Computed values

Within ωB97M-V//ωB97X-D3(BJ), the gas-phase dissociative ionization e⁻ + C7F8 → C7F7⁺ (SMILES F[C](F)c1c(F)c(F)c(F)c(F)c1F) + F + 2 e⁻ (parent molecule: octafluorotoluene) is found to have a thermochemical threshold energy at 0 K of 12.54 eV.

gas-phase negative ion formation via e⁻ + SnH2Cl2 → SnHCl2 + H⁻ was studied in r²SCAN-D4//ωB97X-D3(BJ) (remark: not checked against measurements), where its thermochemical threshold energy at 0 K equals 2.20 eV.

the gas-phase dissociative ionization e⁻ + Mn(CO)2 → Mn(CO) + CO⁺ + 2 e⁻ was studied in CCSD(T)//ωB97X-D3(BJ) (remark: not checked against measurements; some of this molecule's thresholds have a large triples correction; spin-contaminated; a ligand is only loosely held, with no true bond), where its thermochemical threshold energy at 0 K equals 14.19 eV.

gas-phase negative ion formation via e⁻ + MoH6 → MoH5 + H⁻ was studied in CCSD(T)//ωB97X-D3(BJ) (remark: not checked against measurements), where its thermochemical threshold energy at 0 K equals 1.90 eV.

Within PBE0-D3(BJ)//ωB97X-D3(BJ), the WF5⁻ + NH2 channel of dissociative attachment to WF5(NH2) in the gas phase (remark: not checked against measurements) is found to have a thermochemical threshold energy at 0 K of 1.08 eV.

Within ωB97M-V//ωB97X-D3(BJ), the gas-phase ion-pair formation e⁻ + H2CS → HCS⁺ + H⁻ + e⁻ (remark: not checked against measurements) is found to have a thermochemical threshold energy at 0 K of 10.73 eV.

Within PBE0-D3(BJ)//ωB97X-D3(BJ), the gas-phase dissociative ionization e⁻ + RuCpEt(CO) → RuCp(CO)⁺ + C2H5 + 2 e⁻ (remark: not checked against measurements) is found to have a thermochemical threshold energy at 0 K of 9.42 eV.

the gas-phase ion-pair formation e⁻ + SnMe2Et → SnMe2⁻ + C2H5⁺ + e⁻ was studied in B2GP-PLYP-D3(BJ)//ωB97X-D3(BJ) (remark: not checked against measurements), where its thermochemical threshold energy at 0 K equals 8.80 eV.

Within r²SCAN-D4//ωB97X-D3(BJ), the gas-phase dissociative electron attachment e⁻ + AlH3(NMe3) → AlH2(NMe3) + H⁻ (remark: not checked against measurements) is found to have a thermochemical threshold energy at 0 K of 2.90 eV.

Within r²SCAN-D4//ωB97X-D3(BJ), the gas-phase EI fragmentation pathway GeF2(OH)2 + e⁻ → [GeF2(OH)]⁺ + OH + 2e⁻ (remark: not checked against measurements) is found to have a thermochemical threshold energy at 0 K of 13.55 eV.

Within r²SCAN-D4//ωB97X-D3(BJ), the gas-phase dissociative electron attachment e⁻ + GeH3(tBu) → GeH2(tBu) + H⁻ (remark: not checked against measurements) is found to have a thermochemical threshold energy at 0 K of 2.79 eV.

Within B2GP-PLYP-D3(BJ)//ωB97X-D3(BJ), the gas-phase dissociative ionization e⁻ + n-C3F7I → C2F5 + CF2I⁺ + 2 e⁻ (parent molecule: heptafluoro-1-iodopropane) (remark: this method's mean absolute error is over its lab check's limit) is found to have a thermochemical threshold energy at 0 K of 11.66 eV.

the gas-phase EI fragmentation pathway MoCl5(NCO) + e⁻ → [MoCl5]⁺ + NCO + 2e⁻ was studied in B2GP-PLYP-D3(BJ)//ωB97X-D3(BJ) (remark: not checked against measurements), where its thermochemical threshold energy at 0 K equals 10.99 eV.

the electron-attachment-induced fragmentation of vapor-phase CFClI into CClI⁻ and neutral F was studied in CCSD(T)//ωB97X-D3(BJ) (remark: not checked against measurements), where its thermochemical threshold energy at 0 K equals 2.23 eV.

the gas-phase ion-pair formation e⁻ + HfCp2Me → HfCp2⁺ + CH3⁻ + e⁻ was studied in B2GP-PLYP-D3(BJ)//ωB97X-D3(BJ) (remark: not checked against measurements), where its thermochemical threshold energy at 0 K equals 8.55 eV.

dissociative ionization of gas-phase WO2I2 by electron impact to give WO2I⁺ + I + 2e⁻ was studied in CCSD(T)//ωB97X-D3(BJ) (remark: not checked against measurements; some of this molecule's thresholds have a large triples correction), where its thermochemical threshold energy at 0 K equals 12.21 eV.

gas-phase negative ion formation via e⁻ + VBr4 → VBr3 + Br⁻ was studied in PBE0-D3(BJ)//ωB97X-D3(BJ) (remark: not checked against measurements), where its thermochemical threshold energy at 0 K equals -0.83 eV.

Within r²SCAN-D4//ωB97X-D3(BJ), the gas-phase dissociative electron attachment e⁻ + MoCp(CO) → MoCp⁻ + CO (remark: not checked against measurements; a ground state's spin is unsure) is found to have a thermochemical threshold energy at 0 K of 1.33 eV.

Within PBE0-D3(BJ)//ωB97X-D3(BJ), the gas-phase ion-pair formation e⁻ + InMe(SiH3) → In(SiH3)⁺ + CH3⁻ + e⁻ (remark: not checked against measurements) is found to have a thermochemical threshold energy at 0 K of 8.44 eV.

the gas-phase dissociative electron attachment e⁻ + Pt(CO)2(NCMe) → Pt(CO)(NCMe)⁻ + CO (NCMe: acetonitrile) was studied in PBE0-D3(BJ)//ωB97X-D3(BJ) (remark: not checked against measurements), where its thermochemical threshold energy at 0 K equals 0.22 eV.

Within B2GP-PLYP-D3(BJ)//ωB97X-D3(BJ), gas-phase negative ion formation via e⁻ + RhF3 → RhF2 + F⁻ (remark: not checked against measurements) is found to have a thermochemical threshold energy at 0 K of -0.89 eV.

Within PBE0-D3(BJ)//ωB97X-D3(BJ), dissociative ionization of gas-phase PCl5 by electron impact to give PCl4⁺ + Cl + 2e⁻ (remark: not checked against measurements) is found to have a thermochemical threshold energy at 0 K of 9.27 eV.

Within ωB97M-V//ωB97X-D3(BJ), the reaction Mo(O)HCl(g) + e⁻ → MoHCl⁺(g, rearranged) + O⁻(g) + e⁻ (remark: not checked against measurements; unsure, as CCSD(T) disagrees) is found to have a thermochemical threshold energy at 0 K of 13.10 eV.

the AlH2⁻ + SiH3O channel of dissociative attachment to AlH2(OSiH3) in the gas phase was studied in CCSD(T)//ωB97X-D3(BJ) (remark: not checked against measurements), where its thermochemical threshold energy at 0 K equals 4.81 eV.